First-principles data

orthorhombic Mn₆NbTi₅ (space group #71) by r2SCAN + SOC -> MAE per unit volume 0.0010 MJ/m³, magnetic anisotropy ΔE 0.0002 meV per magnetic atom